First-principles data

Calculations on a monoclinic NiScO3(001) slab in P21/c with r2SCAN (remark: may be polar) yield a surface energy of 1.7 J/m2. With r2SCAN, we obtain for a triclinic Mg11GaSe8S4(01-1) slab in P1 (remark: may be polar) a surface energy of 0.7 J/m2. Calculations on a cubic Ca3MgSe4(210) slab in Pm-3m with r²SCAN+rVV10 yield a surface energy of 0.7 J/m2. With r2SCAN, we obtain for a tetragonal LaCo2B2(105) slab in I4/mmm (no spin) a surface energy of 1.9 J/m2. With r2SCAN, we obtain for an orthorhombic Hf3NiPt2(103) slab in Pnma (no spin) a surface energy of 1.9 J/m2. Calculations on the (0001) surface of Tl3Zr4Te5 in P-6m2 with r²SCAN+rVV10 yield a surface energy of 0.4 J/m2. With r2SCAN, we obtain for a monoclinic ZnBeSi2N4(21-2) slab in Pc a surface energy of 2.4 J/m2. Calculations on an orthorhombic Li4CdTe3(100) slab in C2221 with r²SCAN+rVV10 yield a surface energy of 0.4 J/m2. With r2SCAN, we obtain for a cubic TiTaOs2(211) slab in Fm-3m a surface energy of 2.8 J/m2. With r2SCAN, we obtain for a hexagonal Ge3Sb2O9(0001) slab in P63/m a surface energy of 0.2 J/m2. Calculations on the (001) surface of Ba2ZnHfSnO3 in P4/nmm with r2SCAN yield a surface energy of 0.5 J/m2. Calculations on an orthorhombic Ba2InBi2F(110) slab in P212121 with r²SCAN+rVV10 yield a surface energy of 0.6 J/m2. Calculations on a tetragonal diplatinum silicide(001) slab with r2SCAN yield a surface energy of 1.5 J/m2. Calculations on an orthorhombic La2FeB10(110) slab in Pbam with r2SCAN yield a surface energy of 2.5 J/m2. Calculations on a rhombohedral BAsO3(01-12) slab in R3c with r2SCAN yield a surface energy of 0.3 J/m2. With r²SCAN+rVV10, we obtain for a monoclinic K2PbSnBr2Cl4(014) slab in P21/c a surface energy of 0.2 J/m2.